DFT results

r²SCAN gives iron diffusing interstitially in rhombohedral perovskite LaAlO3 (path: the lowest for long-range travel along one line, charge +3) (remark: rough, as the host's stress is far from linear; a rival form or path lies close; not checked against measurements) a migration volume (positive if pressure raises the barrier) of 5.4 Å³.